First-principles data

When Mo2ZnC (R-3m) is calculated with mBEEF, the D(E) averaged from about 0.2 eV below to about 0.2 eV above E_F is 0.674 states/eV per atom and the Fermi velocity averaged over the Fermi surface is 3.949 10⁵ m/s. We ran PET-OMat-S (machine-learned potential) on Fe6InSi (R-3m) and found that its cell volume per atom is 12 Å^3/atom. When Ag3ClI2 (Imm2) is calculated with SCAN+rVV10, the E_form is -0.4 eV atom⁻¹. When Ru7Al (Fm-3m) (shear strain of +4.5% between the [110] and [001] directions) is calculated with r2SCAN (remark: doubtful), the D(E) averaged from about 0.2 eV below to about 0.2 eV above E_F is 1.101 states/eV per atom and the strain energy is 15.48 meV atom⁻¹. We ran AK13 on Ca3Al2S5Se (R3) and found that its theoretical direct band gap is 3.195 eV. When Rh3Cu2 (R-3m) is calculated with r2SCAN, the ρ_calc is 11.10 g/cm3, the average distance from each atom to its closest neighbor is 2.583 Å, the unit-cell parameter a is 2.664 Å and the average distance from the Cu site to its 12 nearest neighbors is 2.613 Å. When CaV2O6 (C2/m) (biaxially strained by +2.4% in the (001) plane) is calculated with SevenNet-0 (machine-learned potential) (remark: doubtful: it relaxed to a cell whose proportions differ from the given one's by over 8%), the cell volume per atom is 16 Å^3/atom. We ran PBEsol on CrMnNi6 (P4/mmm) and found that its cell volume per atom is 11 Å^3/atom. We ran HSE03 on Sc3Li4 (I4/mmm) and found that its D(E) averaged from about 0.2 eV below to about 0.2 eV above E_F is 0.768 states/eV per atom. We ran r2SCAN on FeMnNi3 (Imm2) (remark: doubtful: it relaxed to a cell whose proportions differ from the given one's by over 8%) and found that its theoretical band gap E_g is 0.0 eV. We ran r2SCAN on Ni2S3 (R-3) (at the lattice parameters of Ni2Se3) and found that its average distance from each atom to its closest neighbor is 2.334 Å and its average distance from the S site to its 4 nearest neighbors is 2.381 Å. When PdAgSn (P4/nmm) is calculated with r2SCAN, the E_form is -0.2 eV atom⁻¹. When Mg2GaAl3O8 (R3m) (biaxially strained by +1.2% in the (10-10) plane) is calculated with SevenNet-l3i5 (machine-learned potential), the strain energy is 2.995 meV atom⁻¹ and the avg. in-plane stress (+ = tension) is 3.975 GPa. We ran PBEsol on VHfS4 (I-4) (AFM, alternating (110) planes) and found that its maximum atom-resolved spin moment is 0.752 μ_B and its energy difference E − E_FM (reference initialized as FM) is 17.52 meV per V atom. We ran HSE06 on UReB4 (Cmmm) and found that its D(E) averaged from about 0.4 eV below to about 0.4 eV above E_F is 0.398 states/eV per atom. We ran rSCAN on Pd7Ge (Fm-3m) (+2.4% biaxial (001) strain at constant perpendicular cell length) and found that its D(E) averaged from about 0.2 eV below to about 0.2 eV above E_F is 1.299 states/eV per atom.